An I atom (in I3Ti; bonded to Ti, and to Ir of the surface; one of 2 alike) of reacted TiI4 (split into I3Ti (on Ir and O) and I (on Ir)) on p(2×2)-O/Ir(111) (0.25 ML, fcc hollow) (coverage 0.98 per nm²) was studied in r²SCAN+rVV10 (remark: other products may be lower), where its I–Ti bond length equals 2.92 Å, its iodine–iridium bond distance to the surface equals 2.66 Å and its vertical offset Δz from the highest non-H atom of the pre-adsorption surface equals 1.5 Å.
Within r²SCAN+rVV10, an I atom (bonded to Ti of the surface) of reacted SiH2I2 (split into H2ISi (on O and Ti) and I (on Ti)) on clean (101) face of TiO2 in the anatase structure (coverage 0.86 per nm²) (remark: other products may be lower) is found to have an iodine–titanium bond distance to the surface of 2.70 Å and a vertical offset Δz from the highest non-H atom of the pre-adsorption surface of 1.9 Å.